Calculations on Cs2BaCdAs2 (I4mm) with HSE06 hybrid DFT yield an energy relative to the P-4m2 order of 9.557 meV/atom. Calculations on BAlPSb (Pmm2) with HSE06 hybrid DFT (remark: doubtful: it includes the strain energy of another functional's geometry) yield an energy relative to the P-4m2 order of 40.75 meV/atom. With PBE0-1/3, we obtain for HgCdSeTe (P-4m2) (Pmm2 order with 33% unlike pairs) (remark: doubtful: it includes the strain energy of another functional's geometry) an energy relative to the P-4m2 order of -0.004 meV/atom. Calculations on CuGaS2 (F-43m) with PBEsol+D3(BJ) (remark: doubtful: it includes the strain energy of another functional's geometry) yield an energy relative to the P-4m2 order of 91.20 meV/atom.